Computed values

Within PBEsol, tetragonal NbNiGe (P4/nmm, #129) (keeping the ZrNiGe lattice) is found to have a ρλ figure of merit for c-axis transport of 13.60 10⁻¹⁶ Ω m². Within PBEsol, trigonal Ti₂RuAl₃ (P3m1, #156) is found to have a ρλ figure of merit for c-axis transport of 18.82 10⁻¹⁶ Ω m². TiMoAl (P63/mmc) (on the lattice of TiNbAl) was studied in r2SCAN, where its ρλ figure of merit for c-axis transport equals 18.18 10⁻¹⁶ Ω m². Within PBEsol, tetragonal BaAgAl₃ (I4mm, #107) is found to have a ρλ figure of merit for c-axis transport of 20.89 10⁻¹⁶ Ω m², a Poisson's ratio from the Hill-averaged bulk and shear moduli of 0.258, a vL (polycrystal) of 4.722 km/s, a polycrystalline transverse sound velocity of 2.698 km/s and a Debye characteristic temperature from elastic data of 315.0 K. tetragonal Ba₂P (I4₁/amd, #141) was studied in r2SCAN, where its ρλ figure of merit for c-axis transport equals 55.41 10⁻¹⁶ Ω m². PdPtSn4 (P4/mmm) was studied in PBEsol, where its ρλ figure of merit for c-axis transport equals 12.76 10⁻¹⁶ Ω m². tetragonal HfRhPtIn (I4̄m2, #119) was studied in PBEsol, where its ρλ figure of merit for c-axis transport equals 33.50 10⁻¹⁶ Ω m², its Poisson's ratio from the Hill-averaged bulk and shear moduli equals 0.345, its vL (polycrystal) equals 4.383 km/s, its polycrystalline transverse sound velocity equals 2.131 km/s and its Debye characteristic temperature from elastic data equals 278.7 K. rhombohedral Cu₃Se₂ (R32, #155) (keeping the Pd₃Se₂ lattice) was studied in r2SCAN, where its ρλ figure of merit for c-axis transport equals 12.54 10⁻¹⁶ Ω m². Within r2SCAN, tetragonal TaNb₂Au₃ (P4/mmm, #123) (keeping the TaNb₂Rh₃ lattice) is found to have a ρλ figure of merit for c-axis transport of 16.10 10⁻¹⁶ Ω m². Within r2SCAN, AgAl5 (P-3m1) is found to have a ρλ figure of merit for c-axis transport of 9.027 10⁻¹⁶ Ω m². Within r2SCAN, hexagonal LaCuSb (P6₃/mmc, #194) is found to have a ρλ figure of merit for c-axis transport of 22.18 10⁻¹⁶ Ω m². hcp indium metal was studied in PBEsol, where its ρλ figure of merit for c-axis transport equals 6.244 10⁻¹⁶ Ω m² and its energy difference ΔE with respect to the I4/mmm phase equals 12.62 meV per atom. cubic Laves phase ZrCo₂ (uniaxial [001] strain of +1.6%) was studied in r2SCAN, where its ρλ figure of merit for c-axis transport equals 8.174 10⁻¹⁶ Ω m², its total energy per atom referenced to zero strain equals 2.285 meV per atom and its axial stress under uniaxial loading (tensile positive) equals 3.352 GPa. Within PBEsol, ZrMo3Ge2 (I4mm) (on the lattice of ZrTi3Ge2) is found to have a ρλ figure of merit for c-axis transport of 11.95 10⁻¹⁶ Ω m². rhombohedral BaAu₂Ga (R3̄m, #166) (keeping the BaCu₂Ga lattice) was studied in r2SCAN, where its ρλ figure of merit for c-axis transport equals 35.84 10⁻¹⁶ Ω m². Ca2Au3 (P-3m1) was studied in r2SCAN, where its ρλ figure of merit for c-axis transport equals 17.46 10⁻¹⁶ Ω m². Within PBEsol, tetragonal KCu₂As₂ (I4/mmm, #139) is found to have a ρλ figure of merit for c-axis transport of 18.64 10⁻¹⁶ Ω m². Within r2SCAN, trigonal ordered Mg₀.₅Zn₀.₅RuGa (P3̄m1, #164) is found to have a ρλ figure of merit for c-axis transport of 32.41 10⁻¹⁶ Ω m². Within r2SCAN, tetragonal W₄Ru (I4/m, #87) is found to have a ρλ figure of merit for c-axis transport of 6.061 10⁻¹⁶ Ω m². Within PBEsol, Zr2WV3 (R-3m) (on the lattice of Zr2WMo3) is found to have a ρλ figure of merit for c-axis transport of 7.190 10⁻¹⁶ Ω m². tetragonal LaCuZnGa₂ (I4̄m2, #119) was studied in r2SCAN, where its ρλ figure of merit for c-axis transport equals 11.44 10⁻¹⁶ Ω m². Within r2SCAN, rhombohedral Sc₂In₂O (R3̄m, #166) is found to have a ρλ figure of merit for c-axis transport of 32.70 10⁻¹⁶ Ω m². Within r2SCAN, tetragonal TaHfMoRh (P4mm, #99) (keeping the TaNbMoRh lattice) is found to have a ρλ figure of merit for c-axis transport of 38.61 10⁻¹⁶ Ω m². hexagonal TaCuNi (P6₃/mmc, #194) was studied in r2SCAN, where its ρλ figure of merit for c-axis transport equals 6.010 10⁻¹⁶ Ω m². tetragonal YCuNiP₂ (I4̄m2, #119) (keeping the CaCuNiP₂ lattice) was studied in r2SCAN, where its ρλ figure of merit for c-axis transport equals 9.953 10⁻¹⁶ Ω m². Ca2Mg3La (P4/mmm) was studied in PBEsol, where its ρλ figure of merit for c-axis transport equals 27.31 10⁻¹⁶ Ω m². trigonal BaNi₂As₂ (P3̄m1, #164) was studied in r2SCAN, where its ρλ figure of merit for c-axis transport equals 19.29 10⁻¹⁶ Ω m². trigonal BaLuPd₂P₂ (P3̄m1, #164) was studied in r2SCAN, where its ρλ figure of merit for c-axis transport equals 1335 10⁻¹⁶ Ω m². tetragonal Sc₃PdGa₂ (P4/mmm, #123) was studied in r2SCAN, where its ρλ figure of merit for c-axis transport equals 26.47 10⁻¹⁶ Ω m². tetragonal Ca₂RhNiGe₂ (P4̄m2, #115) was studied in r2SCAN, where its ρλ figure of merit for c-axis transport equals 21.91 10⁻¹⁶ Ω m². Within PBEsol, tetragonal BaRu₂Sb₂ (I4/mmm, #139) is found to have a ρλ figure of merit for c-axis transport of 21.97 10⁻¹⁶ Ω m². Within PBEsol, Au5Cu (P4/mmm) is found to have a ρλ figure of merit for c-axis transport of 9.219 10⁻¹⁶ Ω m².